Computed values

According to HSE06, a thin (100)-oriented layer of Ag1 In1 (thickness: approx. 13 Å, indexing: ordered cell, substitution: Al for outermost In) has a calculated VBM–CBM gap of 0.00 eV. According to HSE06, a (010)-oriented surface of Ni1 Ti1 (space group Pnma, No. 62) (4.1 Å thick) has a calculated VBM–CBM gap of 0.00 eV. When bulk Ni1 Ti1 (austenite, Pm-3m) is measured, the band gap is 0 eV (metallic, no gap). According to HISS+SOC, F3 Y1 (space group P-3c1, No. 165) has a calculated VBM–CBM gap of 11.22 eV. According to HSE12s, a (101)-oriented surface of Ni5 Sc4 Zr1 (space group P4/mmm, No. 123) (6.1 Å thick) has a calculated VBM–CBM gap of 0.00 eV. According to HSE06, a (100)-oriented surface of Fe1 Hf1 P1 (space group Pnma, No. 62) (9.3 Å thick) has a calculated VBM–CBM gap of 0.00 eV. According to HSE12, the (010) surface of SrCu2In5 (space group C2/m) (7.8 Å film) has a calculated VBM–CBM gap of 0.00 eV. At the PBEsol level, In1 La1 Mg1 Sr1 (space group F-43m, No. 216) shows a calculated VBM–CBM gap of 0.00 eV. According to HSE06, a (110)-oriented surface of O4 Ti1 W1 (space group I41md, No. 109) (11.9 Å thick) has a calculated VBM–CBM gap of 0.00 eV.